Simulation summary

formula, symmetry, case, theory, remark, result
the aqueous cleavage of the B-O bond of B(OH)F-OSi(OH)3 (a cluster model of borosilicate glass) by HF, -, "3 further explicit waters, etchant at 1 mol/L, associative path", PBE0-D3(BJ)/SMD//B3LYP-D4, this method missed its lab check, Gibbs energy of the reactant complex relative to the separated reactants (25 °C) 10.2 kJ/mol; Gibbs energy of the product complex relative to the separated reactants (25 °C) -9.5 kJ/mol
"amorphous multicomponent oxide with In, Ga and Zn cations in a mole ratio of 1:2:1", -, "O atom (bonded to 1 In, 1 Ga and 1 Zn at 1.81 to 2.11 Å) (the lower in coupling of 2 such), quenched, defect-free, sample ID 7", r2SCAN with semicore states, such values missed their lab check; a learned potential made the glass, quadrupole coupling C_Q of ¹⁷O -3.64 MHz
"the aqueous conversion of [Hf(H2P2O7)(OH)2(H2O)4] (capped trigonal prismatic, singlet, ligand bound by 1 phosphoryl O, protonated at phosphoryl O ×2) to [Hf(H2P2O7)(OH)2(H2O)3] (pentagonal bipyramidal, singlet, ligand bound by 2 phosphoryl O, protonated at phosphoryl O ×2)", -, "balanced by liquid water; ligand, in any protonation state: pyrophosphate", r2SCAN-D4/SMD//B3LYP-D4 with no outer waters, not checked against measurements, standard Gibbs energy change at 25 °C -3.3 kJ/mol
CH3CH(CH2)CH3* → CH3C(CH2)CH3* + H* on the Al-terminated NiAl(100) surface, -, -, optB88-vdW//rev-vdW-DF2, "the same calculation in rev-vdW-DF2 missed its lab check; the barrier may be too low, as DFT didn't follow the whole path", activation barrier from the adsorbed reactant 0.73 eV
cubic yttrium sesquioxide, -, "complex formed by the H interstitial and the H interstitial, charge +1, spin 1/2, about C1 symmetry, nucleus: Y with 6 O at 2.28 to 2.30 Å and 1 H at 2.44 Å, 2.44 Å from the atom with the most spin", r2SCAN on HSE06 geometries, this charge is never the stable one, net spin on the atom (in its Voronoi cell) -0.002 electrons
WSi2, I4/mmm, "interstitial Cl, most stable site, Cl next to 2 W and 6 Si, Cl taken from HCl with release of H2", PBEsol on rescaled r2SCAN geometries, not checked against measurements, solution energy (without zero-point energy) 9.05 eV; solution energy (with zero-point energy from r2SCAN) 9.07 eV
"HfO2 (amorphous, 6.7 surface F per nm²)", -, "F atom (bonded to C, and to Hf of the surface) of intact adsorbed CHF3, surface coverage 0.84 nm⁻²", r2SCAN on r2SCAN+rVV10 geometries, "one small patch, and a learned potential made the glass; the surface is metastable, as it has a lower form", "Bader charge of F (ground state) -0.67 e; Bader charge of F (with the core hole, counting its charge) 0.05 e; adsorbate's gain of Bader electrons with the core hole (which overstates the charge transfer) 0.09"
aqueous [Cu(C3H4N2)3]⁺, -, "trigonal planar, singlet, ligand bound by 3 ring N, protonated at ring N ×3; ligand, in any protonation state: imidazole", B3LYP-D4/C-PCM with no outer waters, -, highest harmonic wavenumber 3601 cm-1
"Si0.5Ge0.5(100)-(2×1), with one H on each dimer atom", -, "recoil ejection of SiH from the surface, kick 50° from the outward normal at a random open azimuth to the group SiH as a whole, which has 3 Si-Ge bonds to the surface and whose Si lies 1.47 Å below the highest atom, 1.22 nm² cell at 0 K, one trajectory after a recoil of 8.626 eV, the departing fragment being the kicked atoms with any ligands that hung on them, less any that have broken away", r2SCAN molecular dynamics, -, rise of the departing fragment (at 10.83 fs) 0.51 Å; rise of the departing fragment (at 23.6 fs) 1.02 Å; rise of the departing fragment (at 40.92 fs) 1.52 Å; rise of the departing fragment (at 62.96 fs) 2.00 Å; rise of the departing fragment (at 86.08 fs) 2.51 Å; rise of the departing fragment (at 110.96 fs) 3.01 Å
Si DB backed by three Si atoms near the Si(001)/SiO2 interface, -, "0.7 Å into the Si from interface 2, total charge -1, reaction: Si-H + H in a bond of the channel → bare Si + H2", HSE06 + transition-state theory with a kT/h prefactor, one path at one site in one model; the bonds that change differ from those named; this method missed its lab check, log10 of the zero-point-corrected forward rate per second (at 125 °C) 3.5; log10 of the zero-point-corrected forward rate per second (at 400 °C) 7.6; log10 of the zero-point-corrected reverse rate per second (at 125 °C) 0.3; log10 of the zero-point-corrected reverse rate per second (at 400 °C) 5.7
AuAl2 (gold dialuminide), Fm-3m, "self-supporting film (orientation (100), thickness 1.7 nm), 11 atomic layers, symmetric Al termination", r2SCAN, -, relaxed interlayer spacing (layers 1 and 2 from the top) 1.474 Å; relaxed interlayer spacing (layers 2 and 3 from the top) 1.505 Å; relaxed interlayer spacing (layers 3 and 4 from the top) 1.504 Å
a 4-layer stack of MoSi2N4 in AbBcBbA CaAbAaC AbBcBbA BcCaCcB stacking, -, "sites lettered from the bottom, anions in capitals", r2SCAN+rVV10, not checked against measurements, valence band maximum relative to the vacuum above (at Γ) -5.172 eV; share of the valence band maximum on layer 1 from the bottom 6 %; share of the valence band maximum on layer 2 from the bottom 86 %; share of the valence band maximum on layer 3 from the bottom 7 %; share of the valence band maximum on layer 4 from the bottom 0.00 %; conduction band minimum relative to the vacuum above (at K) -3.560 eV
zinc blende GaN co-doped with 4.17% Be and 4.17% Ge on the cation sites, -, "unstressed, disorder represented by a single Ga44Be2Ge2N48 quasirandom cell", r2SCAN, not checked against measurements, energy relative to the wurtzite phase 19.1 meV per formula unit
amorphous In-Ga-O with In:Ga = 1:5, -, "Ga atom (bonded to 4 O; 2.67 Å from the defect) at an O vacancy holding one H (charge +1; as H on metal; the missing O was bonded to 1 In and 2 Ga; nearest metals Ga at 1.7 Å, In at 2.2 Å, Ga at 2.8 Å, Ga at 3.0 Å and Ga at 3.3 Å)", r2SCAN, "not checked against measurements; a learned potential made the glass; includes a lasting rearrangement of the glass; without the cell's charged background, about 0.2 eV higher per unit of positive charge; with the core hole its sign may differ", initial-state Ga 1s binding-energy shift (relative to its element's mean in the defect-free film) 0.35 eV; initial-state Ga 1s binding-energy shift (relative to the same atom without the defect) 0.13 eV
Ga2O3 (amorphous), -, "O atom (bonded to 3 Ga; 3.69 Å from the defect) at interstitial H (charge +1; as a hydroxyl; nearest metals Ga at 2.4 Å, Ga at 2.5 Å, Ga at 2.5 Å, Ga at 2.6 Å and Ga at 3.0 Å)", LAK on r2SCAN geometries, such values missed their lab check; a learned potential made the glass, quadrupole coupling C_Q of ¹⁷O 5.58 MHz
H2O adsorbed on Ru(0001) precovered with 0.6 cymene per nm², -, "1.59 nm² cell, cymene: p-cymene", optB88-vdW//rev-vdW-DF2, the same calculation in rev-vdW-DF2 missed its lab check on clean surfaces, adsorption energy (negative if bound) -0.55 eV
α-Al2O3 with a hydroxylated (0001) facet carrying terminal OH at 5.1 nm⁻² and bridged OH at 5.1 nm⁻², -, "C atom (in C6H8N, which has no bond to the surface; bonded to H and 2 C; one of 5 alike) of reacted aniline (turned into C6H8N (with H from the slab, with no bond to the surface)), surface coverage 0.73 nm⁻²", r2SCAN on r2SCAN+rVV10 geometries, other products may be lower, "Bader charge of C (ground state) 0.01 e; Bader charge of C (with the core hole, counting its charge) -1.23 e; adsorbate's gain of Bader electrons with the core hole (which overstates the charge transfer) 0.06; range of the initial-state C 1s shifts over the like atoms (highest less lowest) 0.11 eV"
clean GaSb(110), -, "neutral Be atom on Ga's site, 1.58 nm² cell", r2SCAN+rVV10, -, Bader charge of the Be atom (in the top atomic layer) 1.46 e; Bader charge of the Be atom (in the second atomic layer) 1.45 e; Bader charge of the Be atom (in the third atomic layer) 1.46 e; Bader charge of the Be atom (in the fourth atomic layer) 1.47 e; Bader charge of the Be atom (in the sixth atomic layer) 1.47 e
the reaction Co(CO)4* → Co(CO)3* + CO* on Co/Si-terminated CoSi(100) precovered with 5.1 CH3 per nm², -, 1.17 nm² cell, rev-vdW-DF2, "this method missed its lab check on clean surfaces' barriers; the barrier may be too low, as DFT didn't follow the whole path; no saddle was found on the path; the clean surface's value is doubtful", "energy of the proposed path's top less that on the clean surface, both relative to the gas 0.58 eV"
an extra B atom in amorphous Ta2N, -, "relaxed from the largest voids, mean over sites", PBEsol on r2SCAN geometries, "not checked against measurements; a learned potential made the glass; an estimate, as the glass settled further at some sites", solution energy (against bulk B) -0.47 eV
oxidative attack of aqueous HO2⁻ on the Si–Sn bond of the SiF3–SnH3 cluster model of SiGeSn, -, "3 further explicit waters, etchant at 1 mol/L, a second alternative to the lowest path found, multistep oxidation", ωB97M-V/SMD//B3LYP-D4, this method missed its lab check, Gibbs energy barrier at 25 °C (largest rise from the reactants or any minimum reached first) 47.8 kJ/mol
nonpolar Pbcn phase of ZrO2 with 3.12% cation-site Sc and 1.56% anion-site Cl substitution, -, "unstressed, disorder represented by a single Zr31ScO63Cl quasirandom cell", HSE06 on r2SCAN+rVV10 geometries, not checked against measurements, energy relative to the polar Pca21 phase 39.8 meV per formula unit
"Ge(111), with one H on each top Ge atom", -, "etch step (*Ge)GeCl3 + Cl(g) → *Ge• + GeCl4(g) (Cl• breaking the last Ge-Ge back bond), 1.25 nm² cell", rev-vdW-DF2//r2SCAN+rVV10, r2SCAN+rVV10 missed its lab check on barriers; a barrierless path may exist; any barrier to the etchant's arrival is left out; its electronic state is in doubt; semilocal DFT tends to lower or remove radicals' barriers; the saddle covers only a later part of the step, "activation barrier (from the start of the path) 0.17 eV; overall barrier (largest rise from any state to a later one, desorption included) 0.31 eV"
(0001) face of bare cobalt, -, "ordered monolayer of the alcohol C12H26O (R-OH → RO* + ½ H2, R = dodecyl), 4.76 molecules/nm², 1 per cell", rev-vdW-DF2, this kind of calculation missed its lab check; such changes were mostly too negative, change in work function on coating -2.12 eV